HSE06 on r2SCAN geometries gives an O atom (bonded to 3 Ga; 3.23 Å from the defect) at an O vacancy holding one H (charge -1; as H on metal; the missing O was bonded to 3 Ga; nearest metals Ga at 1.4 Å, Ga at 1.9 Å, Ga at 2.0 Å, Ga at 3.2 Å and Ga at 3.5 Å) in amorphous In-Ga oxide (In:Ga = 1:5) (remark: such values missed their lab check; a learned potential made the glass; metals trap two of the electrons, and in HSE06 such forms are almost never as stable as charge +1) a ¹⁷O quadrupole coupling constant (C_Q) of 4.76 MHz.